According to anisotropic Eliashberg theory in r2SCAN, Pr6OsTe2 (#189) has an anisotropic Eliashberg T_c (r2SCAN) of 1.9 K. At the anisotropic Eliashberg theory in r2SCAN level, Mg3B4O (#156) shows an anisotropic Eliashberg T_c (r2SCAN) of 46.7 K.